Formula & Case & Functional & m(Si) within the atomic spheres at t = 7.9 fs [μ_B] & m(Si) within the atomic spheres at t = 16.46 fs [μ_B] & m(Si) within the atomic spheres at t = 24.56 fs [μ_B] & m(Si) within the atomic spheres at t = 36.2 fs [μ_B] & m(Si) within the atomic spheres at t = 50.89 fs [μ_B] & m(Si) within the atomic spheres at t = 66.29 fs [μ_B] \\
\hline
bare CoSi2(111), ending in a Si-Co-Si trilayer & recoil ejection of Si from the surface, kick along the outward normal to the Si atom, which has 3 Si-Si and 3 Si-Co bonds to the surface and is outermost, 1.10 nm² cell at 0 K, one trajectory after a recoil of 6.962 eV & r2SCAN molecular dynamics & 0.00 & 0.00 & 0.00 & 0.00 & 0.48 & 0.52 \\